Calculated properties

| crystal | space group | case | theory | remark | surface energy [J/m²] |
|---|---|---|---|---|---|
| Cd2Zn3Se4Te | Imm2 | (100) surface, 8.5 Å film | Stillinger-Weber (force field) | - | 0.78 |
| Cd2Hg3Se2Te3 | Imm2 | (100) surface, 4.5 Å film | PBE | doubtful: it includes the strain energy of another functional's geometry | 0.10 |